Simulation summary

At the r2SCAN level, RbBa2F5 (C2/c) shows an atomic volume of 23 Å³/atom.
According to r2SCAN, α-CrF4 (P42/mnm) has a splitting between majority- and minority-spin CBMs of 0.00 eV.
At the r2SCAN+rVV10 level, Ca2BeP2 (Pnma) shows a volumetric mass density of 2.45 g/cm³, a decomposition energy (negative if stable) of 8 meV atom⁻¹ and a cohesive energy of 4.23 eV atom⁻¹.
According to r2SCAN, Ti2Ru4ZnAl (P4/mmm) has a net magnetic moment μ of 0.0 μ_B/atom.
At the r2SCAN+rVV10 level, Mg4Os2Be (I4/mmm) (remark: the magnetic order is undecided) shows a largest atomic magnetic moment of 0.37 μ_B, a saturation magnetic polarisation J_s of 0.09 T, a magnitude of the spin polarisation P at the Fermi energy of 12 % and an energy gain of the FM state over the most stable alternative spin configuration of 1.1 meV per magnetic atom.
According to r2SCAN+rVV10, GdBrCl (R3m) has an atomic volume of 28 Å³/atom.
At the r2SCAN level, AgCr2Se3Cl (Ima2) shows a formation energy per atom of -0.8 eV atom⁻¹.
According to r2SCAN, Ba3GeO5 (I4/mcm) has a volumetric mass density of 6.02 g/cm³, a decomposition energy (negative if stable) of -9 meV atom⁻¹ and a cohesive energy of 5.42 eV atom⁻¹. In experiments on Ba3GeO5 (tetragonal), the density is 5.79 g/cm³.